First-principles data

Q: What does r2SCAN meta-GGA give for orthorhombic Hf3NZr6 in Cmc21, orthorhombic?
A: The volume is 21.2 Å³ per atom.

Task: estimate the r2SCAN shifted to the HSE06 gap result for monoclinic B4Dy4F2O11 in C2/c, monoclinic.
Answer: refractive index at 589 nm (perpendicular to the bc plane) 1.82, refractive index at 589 nm (along b) 1.83 and refractive index at 589 nm (along c) 1.85

Task: estimate the r2SCAN meta-GGA result for tetragonal Ba2Ge2In in P4/mbm, tetragonal.
Answer: reflectance (450 nm) 46 %, reflectance (550 nm) 49 %, reflectance (633 nm) 53 % and reflectance (650 nm) 53 %

Task: estimate the r2SCAN+rVV10 result for trigonal Cl6KOsRb in P312, trigonal.
Answer: electrons per atom (filled shells, Rb 4p) 6.0, band centre from the valence band top (filled shells, Rb 4p) -10.41 eV, electrons per atom (filled shells, K 3p) 6.0, band centre from the valence band top (filled shells, K 3p) -12.87 eV, electrons per atom (filled shells, Os 5d) 6.0 and band centre from the valence band top (filled shells, Os 5d) -3.54 eV